DFT results

At the PBEsol level, W substituting for Ni at the (110) twin boundary in MnP-type NiSi (1.47 solute atoms per nm²) (remark: not checked against measurements) shows an E_seg (best site, relative to the matching site in bulk NiSi, negative if bound) of -0.41 eV.